formula, case, functional, remark, "Ec (intrinsic, max. path slope, forward) [MV/cm]", "intrinsic coercive field for backward switching, from the steepest slope of the energy path [MV/cm]"
"Al- and F-doped o-Hf₀.₅Zr₀.₅O₂ (Pca2₁), Al on 3.12% of cation sites and F on 1.56% of anion sites", "zero stress, single Zr₁₆Hf₁₅AlO₆₃F SQS cell, homogeneous polarization switching with polar and spacer layers interchanged", r2SCAN meta-GGA, the same calculation in r2SCAN+rVV10 missed its lab check; another path to the same state is lower; real films switch at far lower fields, 12.4, 10.3
wurtzite Ga₀.₇₅Sc₀.₂₅N with 2.08% Gd on the cation sublattice, "no applied stress, one quasirandom Ga₃₅Sc₁₂GdN₄₈ supercell, single-domain homogeneous reversal by way of the h-BN-type structure", r2SCAN+rVV10, this method missed its lab check; real films switch at far lower fields, 25.2, 25.0
"polar orthorhombic (Pca21) HfO2 with Ce on 6.25% of the cation sites, with the dopants filling adjacent cation planes in turn, normal to the polar phase's c axis", "stress-free, Hf30Ce2O64 cell, uniform polarization reversal with oxygen crossing the cation planes, through Pbcm", DFT (PBEsol), the same calculation in r2SCAN+rVV10 missed its lab check; real films switch at far lower fields, 17.0, 17.0
wurtzite AlN with Gd on 33.3% of the cation sites, "(0001) film at -2% biaxial strain, one quasi-random Al32Gd16N48 cell, uniform polarization reversal through the layered hexagonal structure", r2SCAN meta-GGA, the same calculation in r2SCAN+rVV10 missed its lab check; real films switch at far lower fields, 41.9, 41.6
noncentrosymmetric orthorhombic Pca2₁ polymorph of Hf₀.₅Zr₀.₅O₂, "fully relaxed, one Hf₁₆Zr₁₆O₆₄ SQS, uniform switching through the tetragonal P4_2/nmc structure", r2SCAN+rVV10, this method missed its lab check; real films switch at far lower fields, 14.9, 15.0
polar orthorhombic (Pca21) Hf0.5Zr0.5O2 with In on 6.25% of the cation sites and Ta on 6.25% of the cation sites, "stress-free, one quasi-random Hf14Zr14In2Ta2O64 cell, uniform polarization reversal through the tetragonal structure", DFT (PBEsol), the same calculation in r2SCAN+rVV10 missed its lab check; real films switch at far lower fields, 13.8, 14.6
polar orthorhombic (Pca21) HfO₂ with Sr on 3.12% of the cation sites and compensating vacancies on 1.56% of the O sites, "Hf₃₁SrO₆₃ SQS (one configuration), (111) film strained biaxially by -2%, collective polarization reversal with role reversal of polar and spacer layers", r2SCAN+rVV10, this method missed its lab check; real films switch at far lower fields, 13.4, 9.3
"Gd- and Nb-codoped o-Hf₀.₅Zr₀.₅O₂ (Pca2₁), Gd at 12.5% and Nb at 12.5% of the cation sublattice", "fully relaxed, one Hf₁₂Zr₁₂Gd₄Nb₄O₆₄ SQS, uniform switching through the tetragonal P4_2/nmc structure", DFT-LDA, the same calculation in r2SCAN+rVV10 missed its lab check; real films switch at far lower fields, 8.3, 9.5
wurtzite Al₀.₆₇Sc₀.₃₃N co-doped with Zn (4.17% of cation sites) and Ti (4.17% of cation sites), "no applied stress, one quasirandom Al₂₈Sc₁₆Ti₂Zn₂N₄₈ supercell, single-domain homogeneous reversal by way of the h-BN-type structure", r2SCAN meta-GGA, the same calculation in r2SCAN+rVV10 missed its lab check; probably an upper bound; real films switch at far lower fields, 10.5, 10.0
polar orthorhombic (Pca21) HfO₂ with Y on 6.25% of the cation sites and compensating vacancies on 1.56% of the O sites, "fully relaxed, one Hf₃₀Y₂O₆₃ SQS, uniform switching through the tetragonal P4_2/nmc structure", r2SCAN meta-GGA, the same calculation in r2SCAN+rVV10 missed its lab check; the tetragonal structure is distorted; real films switch at far lower fields, 16.6, 12.5
wurtzite AlN co-doped with B (12.5% of cation sites) and Y (12.5% of cation sites), "no applied stress, one quasirandom Al₃₆B₆Y₆N₄₈ supercell, single-domain homogeneous reversal by way of the h-BN-type structure", DFT-LDA, the same calculation in r2SCAN+rVV10 missed its lab check; real films switch at far lower fields, 50.7, 42.7
wurtzite AlN with Lu on 8.33% of the cation sites, "(0001) film at -1% biaxial strain, one quasi-random Al44Lu4N48 cell, uniform polarization reversal through the layered hexagonal structure", r2SCAN+rVV10, this method missed its lab check; real films switch at far lower fields, 39.4, 39.4
polar orthorhombic (Pca21) ZrO2 with Ta on 3.12% of the cation sites and N on 1.56% of the anion sites, "stress-free, one quasi-random Zr31TaO63N cell, uniform polarization reversal with oxygen crossing the cation planes, through Pbcm", r2SCAN meta-GGA, the same calculation in r2SCAN+rVV10 missed its lab check; real films switch at far lower fields, 14.7, 14.4
noncentrosymmetric orthorhombic Pca2₁ polymorph of ZrO₂, "(001) film, +1% biaxial strain, homogeneous switching via the tetragonal phase", r2SCAN+rVV10, this method missed its lab check; real films switch at far lower fields, 10.5, 10.5
polar orthorhombic (Pca21) ZrO2 with Gd on 6.25% of the cation sites and compensating vacancies on 1.56% of the O sites, "(001) film at 0% biaxial strain, one quasi-random Zr30Gd2O63 cell, uniform polarization reversal with oxygen crossing the cation planes, through Pbcm", DFT (PBEsol), the same calculation in r2SCAN+rVV10 missed its lab check; real films switch at far lower fields, 16.4, 15.0
polar orthorhombic (Pca21) HfO2, "(001) film at -1% biaxial strain, uniform polarization reversal with the polar and spacer layers swapping roles", DFT (PBEsol), the same calculation in r2SCAN+rVV10 missed its lab check; real films switch at far lower fields, 19.7, 19.5
"Lu- and Nb-codoped o-ZrO₂ (Pca2₁), Lu at 12.5% and Nb at 12.5% of the cation sublattice", "fully relaxed, one Zr₂₄Lu₄Nb₄O₆₄ SQS, uniform switching through the tetragonal P4_2/nmc structure", r2SCAN+rVV10, this method missed its lab check; real films switch at far lower fields, 8.2, 9.3
polar orthorhombic (Pca21) HfO2 with Gd on 12.5% of the cation sites and Nb on 12.5% of the cation sites, "stress-free, one quasi-random Hf24Gd4Nb4O64 cell, uniform polarization reversal through the tetragonal structure", DFT-LDA, the same calculation in r2SCAN+rVV10 missed its lab check; real films switch at far lower fields, 10.7, 12.6
polar o-phase of Hf₀.₅Zr₀.₅O₂ (Pca2_1) with Si substituting 6.25% of the cations and 3.12% of the O sites left vacant without charge compensation, "unstressed, one Hf₁₅Zr₁₅Si₂O₆₂ SQS, uniform polarization inversion, SA-type oxygen displacement across the cation planes, Pbcm structure on the path", r2SCAN meta-GGA, the same calculation in r2SCAN+rVV10 missed its lab check; the polar phase is strongly distorted; real films switch at far lower fields, 32.0, 19.9
polar o-phase of HfO₂ (Pca2_1) with Sn substituting 3.12% of the cations and 1.56% of the O sites left vacant without charge compensation, "unstressed, one Hf₃₁SnO₆₃ SQS, uniform polarization inversion, SA-type oxygen displacement across the cation planes, Pbcm structure on the path", DFT-LDA, the same calculation in r2SCAN+rVV10 missed its lab check; real films switch at far lower fields, 16.6, 16.5
charge-compensated wurtzite AlN with 2.08% of the cation sites and 2.08% of the N sites vacant, "zero stress, Al₄₇N₄₇ supercell, homogeneous polarization switching via the layered hexagonal phase", r2SCAN meta-GGA, the same calculation in r2SCAN+rVV10 missed its lab check; real films switch at far lower fields, 28.8, 28.8
wurtzite GaN co-doped with Ca (12.5% of cation sites) and Si (12.5% of cation sites), "no applied stress, one quasirandom Ga₃₆Ca₆Si₆N₄₈ supercell, single-domain homogeneous reversal by way of the h-BN-type structure", r2SCAN meta-GGA, the same calculation in r2SCAN+rVV10 missed its lab check; real films switch at far lower fields, 42.9, 46.1
polar orthorhombic (Pca21) Hf₀.₅Zr₀.₅O₂ with Al on 6.25% of the cation sites and compensating vacancies on 1.56% of the O sites, "fully relaxed, one Hf₁₅Zr₁₅Al₂O₆₃ SQS, uniform switching through the tetragonal P4_2/nmc structure", DFT-LDA, the same calculation in r2SCAN+rVV10 missed its lab check; the tetragonal structure is distorted; real films switch at far lower fields, 8.7, 5.7
HfO₂ (Pca2₁) doped with Si at 6.25% of the cation sublattice, "zero stress, single Hf₃₀Si₂O₆₄ SQS cell, homogeneous polarization switching with polar and spacer layers interchanged", r2SCAN+rVV10, this method missed its lab check; real films switch at far lower fields, 9.1, 9.5